r2SCAN+rVV10 gives SrZnO2 (space group Pnma, No. 62) a Raman shift of the most intense peak of 413 cm^-1, a Raman scattering efficiency of the strongest peak above 50 cm⁻¹ of 28.5 10⁻⁹ per cm and steradian, a total Raman dS/dΩ (non-LO modes with ω > 50 cm⁻¹) of 122.0 10⁻⁹ per cm and steradian, an integrated intensity of the dominant Raman line normalised to the sum over all lines above 50 cm⁻¹ (LO lines excluded) of 23 % and a highest zone-centre vibrational wavenumber excluding the longitudinal-optical (LO) shift of 656 cm^-1.

r2SCAN+rVV10 gives BrF3 (space group P212121, No. 19) a Raman shift of the most intense peak of 619 cm^-1, a Raman scattering efficiency of the strongest peak above 50 cm⁻¹ of 498.3 10⁻⁹ per cm and steradian, a total Raman dS/dΩ (non-LO modes with ω > 50 cm⁻¹) of 1664.4 10⁻⁹ per cm and steradian, an integrated intensity of the dominant Raman line normalised to the sum over all lines above 50 cm⁻¹ (LO lines excluded) of 30 % and a highest zone-centre vibrational wavenumber excluding the longitudinal-optical (LO) shift of 623 cm^-1.

r2SCAN+rVV10 gives Ca6BiAsN2 (space group P4/mmm, No. 123) a Raman shift of the most intense peak of 253 cm^-1, a Raman scattering efficiency of the strongest peak above 50 cm⁻¹ of 326.1 10⁻⁹ per cm and steradian, a total Raman dS/dΩ (non-LO modes with ω > 50 cm⁻¹) of 337.5 10⁻⁹ per cm and steradian, an integrated intensity of the dominant Raman line normalised to the sum over all lines above 50 cm⁻¹ (LO lines excluded) of 97 % and a highest zone-centre vibrational wavenumber excluding the longitudinal-optical (LO) shift of 433 cm^-1.